Calculated properties

Task: estimate the r²SCAN+U result for triclinic Li4CrW2SbO12 (P1).
Answer: conduction-band effective mass 0.85 m₀

Q: What does r²SCAN+rVV10 give for orthorhombic K3NaBr4 (Cmmm)?
A: The conduction-band effective mass is 0.38 m₀.

Task: estimate the r²SCAN+rVV10 result for triclinic C26H32N8O6S2 (P-1).
Answer: conduction-band effective mass 19.00 m₀

Task: estimate the r²SCAN+rVV10 result for Rb3La3ZrSe8 (R-3m).
Answer: conduction-band effective mass 0.82 m₀

Q: What does r²SCAN+U give for triclinic Ca2La8Cr5Ti5O30 (P-1)?
A: The conduction-band effective mass is 2.30 m₀.

Task: estimate the r²SCAN+rVV10 result for orthorhombic Na4SiSe4 (Pnma).
Answer: conduction-band effective mass 0.29 m₀

Q: What does r²SCAN+rVV10 give for cubic RbAg3HfSe4 (P-43m)?
A: The conduction-band effective mass is 0.30 m₀.

Q: What does r²SCAN+rVV10 give for orthorhombic K2CoTiS4 (Fddd)?
A: The conduction-band effective mass is 2.20 m₀.

Q: What does r²SCAN+U give for monoclinic KCrUO6 (P21/c)?
A: The conduction-band effective mass is 40.00 m₀.

Task: estimate the DFT-r2SCAN result for TlEuMo2O8 (Pbcn).
Answer: conduction-band effective mass 9.20 m₀

Task: estimate the r²SCAN+U+rVV10 result for WH2Br6 (C2/c).
Answer: conduction-band effective mass 18.00 m₀

Task: estimate the r²SCAN+rVV10 result for Rb2NaCaBr5 (Cmc21).
Answer: conduction-band effective mass 0.40 m₀

Task: estimate the DFT-r2SCAN result for orthorhombic Mg2InVN4 (Pmn21).
Answer: conduction-band effective mass 3.40 m₀

Task: estimate the r²SCAN+rVV10 result for triclinic C32H24N6O2 (P-1).
Answer: conduction-band effective mass 4.70 m₀

Task: estimate the DFT-r2SCAN result for monoclinic Sn2Nb2O7 (C2/m).
Answer: conduction-band effective mass 1.40 m₀

Task: estimate the DFT-r2SCAN result for cubic K4Np3MoO12 (Im-3m).
Answer: conduction-band effective mass 2.30 m₀

Q: What does r²SCAN+rVV10 give for tetragonal K5CuO2Se (P4/mmm)?
A: The conduction-band effective mass is 1.30 m₀.

Task: estimate the r²SCAN+U result for monoclinic Sr2NbVO6 (C2/m).
Answer: conduction-band effective mass 0.88 m₀

Task: estimate the r²SCAN+U result for tetragonal Ba2LaUO6 (I4/m).
Answer: conduction-band effective mass 3.10 m₀

Task: estimate the DFT-r2SCAN result for tetragonal K2ZnP2O7 (P42/mnm).
Answer: conduction-band effective mass 0.51 m₀

Q: What does DFT-r2SCAN give for rhombohedral Sr3AcRhO6 (R-3c)?
A: The conduction-band effective mass is 3.80 m₀.

Q: What does r²SCAN+rVV10 give for triclinic C12H10Br4Hg2N4 (P-1)?
A: The conduction-band effective mass is 4.40 m₀.

Task: estimate the r²SCAN+rVV10 result for triclinic C30H28N2NiS4 (P-1).
Answer: conduction-band effective mass 39.00 m₀

Q: What does DFT-r2SCAN give for In2IrO6 (P42/mnm)?
A: The conduction-band effective mass is 2.90 m₀.